Q: What does r²SCAN molecular dynamics give for the As knock-on in gallium monoarsenide (F-43m) ([0.32 -0.48 1] recoil in a 144-atom cell at 0 K, 4-fold Ga coordination, launched 26° from the vector to a bonded neighbour, initial line of flight passing 1.1 Å from the Ga atom 2.2 Å ahead) (remark: not checked against measurements)?
A: The Ed (any lasting lattice damage) is 16.4 eV and the displacement threshold Td for generating any Frenkel pair is 16.4 eV.

Task: estimate the r²SCAN molecular dynamics result for a recoiling Si atom in Si3N4 (β-Si3N4 structure, bonded to 4 N, 182-atom cell at 0 K, kicked along [0.18 -0.36 0.18 -1], 49° from pointing at a bonded neighbour, on a line that passes 0.8 Å from the Si atom 4.1 Å ahead) (remark: not checked against measurements).
Answer: Ed (any lasting lattice damage) 64.5 eV and displacement threshold Td for generating any Frenkel pair 64.5 eV

Q: What does r²SCAN molecular dynamics give for a recoiling O atom in Al2O3 (corundum structure, bonded to 4 Al, 190-atom cell at 0 K, kicked along [-0.2 -0.8 1 -0.17], 61° from pointing at a bonded neighbour, on a line that passes 0.9 Å from the Al atom 3.1 Å ahead) (remark: this method missed its lab check in oxides)?
A: The Ed (any lasting lattice damage) is 23.7 eV and the displacement threshold Td for generating any Frenkel pair is 23.7 eV.